Calculations on monoclinic intermetallic Ta₂VFeCo₂ (No. 12) with TASK yield a D(E) averaged from about 0.2 eV below to about 0.2 eV above EF of 1.052 states/eV per atom. Calculations on ScWV4 (F-43m) with HSE06 hybrid DFT (remark: doubtful: the average over energy may be far from the value at the Fermi level itself, and can even change the other way) yield a D(E) averaged from about 0.2 eV below to about 0.2 eV above EF of 1.475 states/eV per atom. Calculations on tetragonal intermetallic Nb₅Mo₃ (No. 123) ((100) plane strained biaxially by -2%) with HISS yield a D(E) averaged from about 0.2 eV below to about 0.2 eV above EF of 0.671 states/eV per atom, an E_strained − E_unstrained of 16.89 meV/atom and a mean biaxial stress (tension positive) of -8.361 GPa. With AM05, we obtain for rhombohedral ZrTiBSe (No. 160) a D(E) averaged from about 0.2 eV below to about 0.2 eV above EF of 0.494 states/eV per atom and an average vF of 3.631 10⁵ m/s. With r2SCAN meta-GGA, we obtain for tetragonal intermetallic Ti₃Al₅ (No. 123) (keeping the Ti₃Pd₅ lattice) a D(E) averaged from about 0.2 eV below to about 0.2 eV above EF of 1.061 states/eV per atom. Calculations on hexagonal titanium zinc indium nitride Ti₄ZnInN₂ (No. 187) (ε_[11̄00] = -3%, uniaxial) with HSE06 hybrid DFT yield a D(E) averaged from about 0.2 eV below to about 0.2 eV above EF of 0.355 states/eV per atom, an E_strained − E_unstrained of 10.46 meV/atom and an applied uniaxial stress (σ > 0 for tension) of -7.645 GPa. With r2SCAN meta-GGA, we obtain for LaYPt2 (Amm2) (-0.8% biaxial strain in the (001) plane) a D(E) averaged from about 0.2 eV below to about 0.2 eV above EF of 0.668 states/eV per atom, an average vF of 4.818 10⁵ m/s, an E_strained − E_unstrained of 1.271 meV/atom and a mean biaxial stress (tension positive) of -1.053 GPa. Calculations on 1T-titanium(IV) selenide (No. 164) (uniaxial strain ∥ [112̄0]: +3.6%, transverse dimensions constant) with DFT-LDA yield a D(E) averaged from about 0.2 eV below to about 0.2 eV above EF of 0.336 states/eV per atom, an average vF of 3.965 10⁵ m/s, an E_strained − E_unstrained of 8.295 meV/atom and an applied uniaxial stress (σ > 0 for tension) of 4.234 GPa.